GGA-PBEsol gives the (110) facet of Ca5AuZn4 [P4/mmm, No. 123] (7.6 Å film) a N(E) within ~0.2 eV of E_F of 0.819 states/eV per atom.
r²SCAN predicts that the (100) facet of BaAg2In2 [P4/nmm, No. 129] (4.8 Å film) has a N(E) within ~0.2 eV of E_F of 0.609 states/eV per atom.
DFT-LDA gives V2WB6 [P6/mmm] (remark: doubtful) a N(E) within ~0.2 eV of E_F of 0.426 states/eV per atom.
vdW-DF2 predicts that the (010) facet of AgCuNiSn [P21/m, No. 11] (6.5 Å film) (remark: doubtful) has a N(E) within ~0.2 eV of E_F of 0.447 states/eV per atom.